Crystal & Space group & Case & Functional & Remark & Result \\
\hline
(110)-oriented TiHfCN surface & P4/mmm & 6.6 Å thick film & r2SCAN & doubtful & workfunction 2.98 eV \\
ordered In0.25Ga0.5Al0.25P & I-4 & substitutional Sn impurity at the Al site (Sn(Al)), substituted fraction x = 1/5 & r2SCAN & - & lattice parameter a 5.609 angstrom; c 11.15 angstrom; average nearest-neighbor distance at the 4-coordinate dopant site 2.567 angstrom; change in cell volume per atom 1.599 % \\
Ga3P2As & P3m1 & - & r2SCAN+D3(BJ) & - & calculated largest gap near EF 1.355 eV; calculated energy of the lowest unoccupied state relative to the highest occupied state 1.355 eV \\
Co3AlSi5 & C2/c & - & OFR2 & - & density of states within about 0.4 eV of the Fermi energy 0.480 states/eV per atom \\
ordered PdTeSe0.5S0.5 & P3m1 & - & LDA & - & density of states within about 0.2 eV of the Fermi energy 0.415 states/eV per atom \\
BaRhPdSb2 & P4/nmm & (100) surface, 7.0 Å film & HSE06 & - & density of states within about 0.2 eV of the Fermi energy 0.645 states/eV per atom \\
ordered CdS0.8Te0.2 & I-4m2 & - & HSE06 & - & atomic volume 27.3 Å^3/atom \\
Sc2Pd2Sn & R-3m & - & PBEsol & - & atomic volume 17.8 Å^3/atom \\